Calculated properties

intermetallic Mg<sub>5</sub>AgAu<sub>2</sub>In<sub>2</sub> (P4/mbm) / r²SCAN / imaginary part of the dielectric constant due to interband transitions at 3 eV: 4.4 / imaginary part of the dielectric constant due to interband transitions at 5 eV: 1.7
intermetallic YRuGa (Pnma) / r²SCAN / imaginary part of the dielectric constant due to interband transitions at 3 eV: 14 / imaginary part of the dielectric constant due to interband transitions at 5 eV: 7.3
titanium platinum carbide (Ti<sub>3</sub>PtC) (Cmcm) / r²SCAN / imaginary part of the dielectric constant due to interband transitions at 3 eV: 14 / imaginary part of the dielectric constant due to interband transitions at 5 eV: 9.9
intermetallic CaCu<sub>3</sub>Al<sub>5</sub> (Cmcm) / r²SCAN / imaginary part of the dielectric constant due to interband transitions at 3 eV: 16 / imaginary part of the dielectric constant due to interband transitions at 5 eV: 4.6
strontium rhodium silver antimonide (Sr<sub>2</sub>Rh<sub>4</sub>AgSb<sub>3</sub>) (P-4m2) / r²SCAN / imaginary part of the dielectric constant due to interband transitions at 0.5 eV: 58 / imaginary part of the dielectric constant due to interband transitions at 0.75 eV: 34 / imaginary part of the dielectric constant due to interband transitions at 1 eV: 33 / imaginary part of the dielectric constant due to interband transitions at 1.25 eV: 25 / imaginary part of the dielectric constant due to interband transitions at 1.5 eV: 16 / imaginary part of the dielectric constant due to interband transitions at 2 eV: 14
intermetallic Sc<sub>5</sub>Pd<sub>4</sub>Pt (P4/mmm) / r²SCAN / imaginary part of the dielectric constant due to interband transitions at 0.5 eV: 9.2 / imaginary part of the dielectric constant due to interband transitions at 0.75 eV: 8.0 / imaginary part of the dielectric constant due to interband transitions at 1 eV: 15 / imaginary part of the dielectric constant due to interband transitions at 1.25 eV: 9.1 / imaginary part of the dielectric constant due to interband transitions at 1.5 eV: 6.8 / imaginary part of the dielectric constant due to interband transitions at 2 eV: 4.8
Mg6RuTe2 (P-62m) / r²SCAN / imaginary part of the dielectric constant due to interband transitions at 0.5 eV: 8.1 / imaginary part of the dielectric constant due to interband transitions at 0.75 eV: 4.3 / imaginary part of the dielectric constant due to interband transitions at 1 eV: 3.1 / imaginary part of the dielectric constant due to interband transitions at 1.25 eV: 5.7 / imaginary part of the dielectric constant due to interband transitions at 1.5 eV: 10 / imaginary part of the dielectric constant due to interband transitions at 2 eV: 16
intermetallic NbV<sub>2</sub>Mo<sub>2</sub> (R-3m) / r²SCAN / imaginary part of the dielectric constant due to interband transitions at 0.5 eV: 113 / imaginary part of the dielectric constant due to interband transitions at 0.75 eV: 94 / imaginary part of the dielectric constant due to interband transitions at 1 eV: 59 / imaginary part of the dielectric constant due to interband transitions at 1.25 eV: 39 / imaginary part of the dielectric constant due to interband transitions at 1.5 eV: 35 / imaginary part of the dielectric constant due to interband transitions at 2 eV: 30
Zr5Ga2C3 (R-3m) / r²SCAN / imaginary part of the dielectric constant due to interband transitions at 3 eV: 13 / imaginary part of the dielectric constant due to interband transitions at 5 eV: 10
intermetallic BaMgInGa<sub>2</sub> (I-4m2) / r²SCAN / imaginary part of the dielectric constant due to interband transitions at 0.5 eV: 24 / imaginary part of the dielectric constant due to interband transitions at 0.75 eV: 27 / imaginary part of the dielectric constant due to interband transitions at 1 eV: 27 / imaginary part of the dielectric constant due to interband transitions at 1.25 eV: 23 / imaginary part of the dielectric constant due to interband transitions at 1.5 eV: 22 / imaginary part of the dielectric constant due to interband transitions at 2 eV: 20
intermetallic Mn<sub>2</sub>Al (I4/mmm) / r²SCAN / imaginary part of the dielectric constant due to interband transitions at 3 eV: 14 / imaginary part of the dielectric constant due to interband transitions at 5 eV: 7.3
rhodium indium tin sulfide (Rh<sub>3</sub>InSnS<sub>2</sub>) (R-3m) / r²SCAN / imaginary part of the dielectric constant due to interband transitions at 0.5 eV: 13 / imaginary part of the dielectric constant due to interband transitions at 0.75 eV: 27 / imaginary part of the dielectric constant due to interband transitions at 1 eV: 25 / imaginary part of the dielectric constant due to interband transitions at 1.25 eV: 33 / imaginary part of the dielectric constant due to interband transitions at 1.5 eV: 25 / imaginary part of the dielectric constant due to interband transitions at 2 eV: 18
BaRhPtBi2 (P21/m) / r2SCAN+rVV10 / imaginary part of the dielectric constant due to interband transitions at 3 eV: 9.0 / imaginary part of the dielectric constant due to interband transitions at 5 eV: 9.2
intermetallic LiPd<sub>2</sub>In (I4/mmm) / r²SCAN / imaginary part of the dielectric constant due to interband transitions at 3 eV: 7.7 / imaginary part of the dielectric constant due to interband transitions at 5 eV: 4.6
magnesium nickel silicide (MgNi<sub>6</sub>Si<sub>6</sub>) (P6/mmm) / r²SCAN / imaginary part of the dielectric constant due to interband transitions at 3 eV: 12 / imaginary part of the dielectric constant due to interband transitions at 5 eV: 15
intermetallic Y<sub>6</sub>RuRh<sub>5</sub> (Cmmm) / r²SCAN / imaginary part of the dielectric constant due to interband transitions at 3 eV: 8.8 / imaginary part of the dielectric constant due to interband transitions at 5 eV: 9.5
intermetallic Sc<sub>5</sub>MgNi<sub>4</sub> (P4/mmm) / r²SCAN / imaginary part of the dielectric constant due to interband transitions at 0.5 eV: 51 / imaginary part of the dielectric constant due to interband transitions at 0.75 eV: 24 / imaginary part of the dielectric constant due to interband transitions at 1 eV: 15 / imaginary part of the dielectric constant due to interband transitions at 1.25 eV: 10 / imaginary part of the dielectric constant due to interband transitions at 1.5 eV: 8.6 / imaginary part of the dielectric constant due to interband transitions at 2 eV: 9.4
intermetallic Pd<sub>9</sub>In<sub>2</sub>Bi (P4/mmm) / r²SCAN / imaginary part of the dielectric constant due to interband transitions at 3 eV: 12 / imaginary part of the dielectric constant due to interband transitions at 5 eV: 5.3
intermetallic CrPt<sub>8</sub> (I4/mmm) / r²SCAN / imaginary part of the dielectric constant due to interband transitions at 0.5 eV: 109 / imaginary part of the dielectric constant due to interband transitions at 0.75 eV: 67 / imaginary part of the dielectric constant due to interband transitions at 1 eV: 52 / imaginary part of the dielectric constant due to interband transitions at 1.25 eV: 39 / imaginary part of the dielectric constant due to interband transitions at 1.5 eV: 31 / imaginary part of the dielectric constant due to interband transitions at 2 eV: 23
Tb2InGe2 (P4/mbm) / r²SCAN / imaginary part of the dielectric constant due to interband transitions at 0.5 eV: 31 / imaginary part of the dielectric constant due to interband transitions at 0.75 eV: 25 / imaginary part of the dielectric constant due to interband transitions at 1 eV: 28 / imaginary part of the dielectric constant due to interband transitions at 1.25 eV: 29 / imaginary part of the dielectric constant due to interband transitions at 1.5 eV: 24 / imaginary part of the dielectric constant due to interband transitions at 2 eV: 25
V2Rh3 (Immm) / r²SCAN / imaginary part of the dielectric constant due to interband transitions at 0.5 eV: 58 / imaginary part of the dielectric constant due to interband transitions at 0.75 eV: 43 / imaginary part of the dielectric constant due to interband transitions at 1 eV: 36 / imaginary part of the dielectric constant due to interband transitions at 1.25 eV: 43 / imaginary part of the dielectric constant due to interband transitions at 1.5 eV: 46 / imaginary part of the dielectric constant due to interband transitions at 2 eV: 55
ZrIrPdZn (I-4m2) / r²SCAN / imaginary part of the dielectric constant due to interband transitions at 0.5 eV: 26 / imaginary part of the dielectric constant due to interband transitions at 0.75 eV: 20 / imaginary part of the dielectric constant due to interband transitions at 1 eV: 35 / imaginary part of the dielectric constant due to interband transitions at 1.25 eV: 27 / imaginary part of the dielectric constant due to interband transitions at 1.5 eV: 23 / imaginary part of the dielectric constant due to interband transitions at 2 eV: 22
intermetallic Ba<sub>2</sub>NiZn<sub>6</sub> (P-3m1) / r²SCAN / imaginary part of the dielectric constant due to interband transitions at 0.5 eV: 74 / imaginary part of the dielectric constant due to interband transitions at 0.75 eV: 57 / imaginary part of the dielectric constant due to interband transitions at 1 eV: 25 / imaginary part of the dielectric constant due to interband transitions at 1.25 eV: 23 / imaginary part of the dielectric constant due to interband transitions at 1.5 eV: 18 / imaginary part of the dielectric constant due to interband transitions at 2 eV: 12
trigonal Ti<sub>2</sub>C (R-3m) / r²SCAN / imaginary part of the dielectric constant due to interband transitions at 0.5 eV: 37 / imaginary part of the dielectric constant due to interband transitions at 0.75 eV: 30 / imaginary part of the dielectric constant due to interband transitions at 1 eV: 25 / imaginary part of the dielectric constant due to interband transitions at 1.25 eV: 24 / imaginary part of the dielectric constant due to interband transitions at 1.5 eV: 26 / imaginary part of the dielectric constant due to interband transitions at 2 eV: 14